{"formula": "Ga2BSbAs2", "sg": "P3m1", "case": "(11-20) surface, 7.8 Å film", "xc": "PET-OMAD-S+D3(BJ) (machine-learned potential)", "E_surf [J/m^2]": 1.01}
{"formula": "fcc elemental ruthenium", "case": "(001) slab, film thickness 13.1 Å", "xc": "LDA", "E_surf [J/m^2]": 3.63}
{"formula": "Si₄VW", "sg": "Cmmm", "case": "(010) slab, film thickness 15.6 Å", "xc": "vdW-DF-cx", "remark": "doubtful: it includes the strain energy of another functional's geometry", "E_surf [J/m^2]": 2.71}
{"formula": "CdNa₂S₄Sn", "sg": "I4̄2m", "case": "(001) slab, film thickness 9.9 Å", "xc": "PBE+D3(BJ)", "remark": "doubtful: it includes the strain energy of another functional's geometry", "E_surf [J/m^2]": 0.95}
{"formula": "Li2ZnSi3", "sg": "P3m1", "case": "(11-20) surface, 8.1 Å film", "xc": "GGA-PBEsol", "remark": "doubtful: it includes the strain energy of another functional's geometry", "E_surf [J/m^2]": 0.90}
{"formula": "mercury(II) telluride", "sg": "P3₂21", "case": "(101̄0) slab, film thickness 15.1 Å", "xc": "GGA-PBE", "E_surf [J/m^2]": 0.12}
{"formula": "epsilon-diindium trisulfide", "case": "(101̄1) slab, film thickness 5.5 Å", "xc": "GGA-PBE", "E_surf [J/m^2]": 0.27}
{"formula": "NaBaP", "sg": "P-62m", "case": "(10-10) surface, 20.4 Å film", "xc": "GGA-PBEsol", "E_surf [J/m^2]": 0.63}
{"formula": "AlGeY", "sg": "Cmcm", "case": "(010) slab, film thickness 15.5 Å", "xc": "GGA-PBEsol", "E_surf [J/m^2]": 1.41}
{"formula": "As₂Pd₂Sr", "sg": "I4/mmm", "case": "(100) slab, film thickness 4.4 Å", "xc": "GGA-PBEsol", "E_surf [J/m^2]": 0.81}
{"formula": "2H-aluminium nitride", "case": "(101̄0) slab, film thickness 13.5 Å", "xc": "GGA-PBEsol", "remark": "doubtful: it includes the strain energy of another functional's geometry", "E_surf [J/m^2]": 2.30}
{"formula": "tetragonal barium iron arsenide", "sg": "I4/mmm", "case": "(101) slab, film thickness 11.2 Å", "xc": "GGA-PBE", "remark": "doubtful: it includes the strain energy of another functional's geometry", "E_surf [J/m^2]": 1.16}
{"formula": "monoclinic hafnium(IV) oxide", "case": "(001) slab, film thickness 7.8 Å", "xc": "SevenNet-0 (machine-learned potential)", "E_surf [J/m^2]": 1.29}
{"formula": "AsGa₃PSb", "sg": "P3m1", "case": "(112̄0) slab, film thickness 8.1 Å", "xc": "r²SCAN", "remark": "doubtful: it includes the strain energy of another functional's geometry", "E_surf [J/m^2]": 0.59}
{"formula": "AgPb", "sg": "Pm-3m", "case": "(110) surface, 7.8 Å film", "xc": "r²SCAN", "remark": "doubtful: it includes the strain energy of another functional's geometry", "E_surf [J/m^2]": 0.50}
{"formula": "LiScS2", "sg": "R-3m", "case": "(11-20) surface, 3.7 Å film", "xc": "optB88-vdW", "remark": "doubtful: it includes the strain energy of another functional's geometry", "E_surf [J/m^2]": 0.86}
{"formula": "GaInN₂", "sg": "R3m", "case": "(112̄0) slab, film thickness 10.2 Å", "xc": "PET-OMat-S+D3(BJ) (machine-learned potential)", "E_surf [J/m^2]": 1.60}
{"formula": "zinc-blende indium mononitride", "case": "(110) slab, film thickness 5.3 Å", "xc": "GGA-PBE", "remark": "doubtful: it includes the strain energy of another functional's geometry", "E_surf [J/m^2]": 1.34}
{"formula": "Pb2TeS", "sg": "P4/mmm", "case": "(110) surface, 9.4 Å film", "xc": "r²SCAN", "remark": "doubtful: it includes the strain energy of another functional's geometry", "E_surf [J/m^2]": 0.20}
{"formula": "L12 TiZn₃", "sg": "Pm3̄m", "case": "(111) slab, film thickness 6.7 Å", "xc": "GGA-PBEsol", "E_surf [J/m^2]": 1.68}
{"formula": "CuPt-ordered GaAlAs2", "sg": "R3m", "case": "(11-20) surface, 8.1 Å film", "xc": "WC", "remark": "doubtful: it includes the strain energy of another functional's geometry", "E_surf [J/m^2]": 0.76}
{"formula": "calcium dichloride", "sg": "Fm3̄m", "case": "(111) slab, film thickness 11.5 Å", "xc": "GGA-PBEsol", "E_surf [J/m^2]": 0.19}
{"formula": "Mg2SSe", "sg": "P3m1", "case": "(11-20) surface, 12.5 Å film", "xc": "PW91", "remark": "doubtful: it includes the strain energy of another functional's geometry", "E_surf [J/m^2]": 0.45}
{"formula": "InN₃Sc₂", "sg": "Immm", "case": "(010) slab, film thickness 9.1 Å", "xc": "SevenNet-0 (machine-learned potential)", "E_surf [J/m^2]": 0.87}
{"formula": "NiW", "sg": "P4/mmm", "case": "(110) slab, film thickness 5.6 Å", "xc": "LDA", "remark": "doubtful: it includes the strain energy of another functional's geometry", "E_surf [J/m^2]": 3.40}
{"formula": "WMo2Si6", "sg": "C222", "case": "(001) surface, 13.2 Å film", "xc": "PET-MAD-S 1.6 (machine-learned potential)", "E_surf [J/m^2]": 1.76}
{"formula": "ZrMnAuIn", "sg": "P4mm", "case": "(110) surface, 7.4 Å film", "xc": "GGA-PBE", "E_surf [J/m^2]": 0.97}
{"formula": "α-aluminum(III) oxide", "sg": "R3̄c", "case": "(0001) slab, film thickness 6.5 Å", "experiment": "Al2O3 (R-3c): mean surface energy = 1 J/m² (from equilibrium with liquid nickel, sessile drop)", "xc": "rigid-ion Morse (force field)", "E_surf [J/m^2]": 2.66}
{"formula": "CNa₄O₆Zr", "sg": "C2", "case": "(100) slab, film thickness 14.0 Å", "xc": "GGA-PBEsol", "remark": "doubtful: it includes the strain energy of another functional's geometry", "E_surf [J/m^2]": 0.55}
{"formula": "HfZrO4", "sg": "P21/c", "case": "(010) surface, 7.3 Å film", "xc": "GGA-PBEsol", "E_surf [J/m^2]": 1.35}
{"formula": "Al₂AsP", "sg": "R3m", "case": "(112̄0) slab, film thickness 17.8 Å", "xc": "revPBE", "remark": "doubtful: it includes the strain energy of another functional's geometry", "E_surf [J/m^2]": 0.69}
{"formula": "CoNi2", "sg": "P-3m1", "case": "(0001) surface, 6.0 Å film", "xc": "EAM (force field)", "E_surf [J/m^2]": 2.76}